DFT (r2SCAN) run on ScZrZn₃ (Cmcm) finished: plasma frequency = 3.28 eV, rms Fermi velocity = 3.08 ×10⁵ m/s, resistivity times mean free path = 15.9 ×10⁻¹⁶ Ω m², lowest plasma frequency = 1.83 eV, highest plasma frequency = 4.43 eV, resistivity times mean free path along best axis = 9.90 ×10⁻¹⁶ Ω m²
DFT (r2SCAN) run on MgGaAlO₄ (Imma) finished: nearest neighbours (Ga–O) = 1.85 Å, nearest neighbours (Al–O) = 1.88 Å, nearest neighbours (Mg–O) = 2.01 Å
r2SCAN+rVV10 run on Rb₃Ba₂US₆ (C2/m) finished: other spins edge below the valence band top = 0.56 eV, other spins edge above the conduction band bottom = 0.48 eV
r2SCAN shifted to the HSE06 gap run on Cd4SF6 (P42/nmc) finished: refractive index at 589 nm (across c) = 1.81, refractive index at 589 nm (along c) = 1.79
hybrid DFT (HSE06) run on Cs₂BaCu₂F₇ (I4/mmm) finished: calculated least direct gap = 0.66 eV
DFT (r2SCAN) run on ZrTa₂Rh (P4mm) finished: bulk modulus = 187 GPa
DFT (r2SCAN) run on MoCoNi6 (Amm2) finished: quadrupole coupling size (Co) = 6.28 MHz, highest NQR line (Co) = 1.34 MHz
DFT (r2SCAN) run on Ba₂YSn₂F₁₁ (P3₂) finished: electrons per atom (filled shells, Sn 5p) = 0.9, band centre from the valence band top (filled shells, Sn 5p) = -3.55 eV, electrons per atom (filled shells, F 2p) = 5.7, band centre from the valence band top (filled shells, F 2p) = -3.71 eV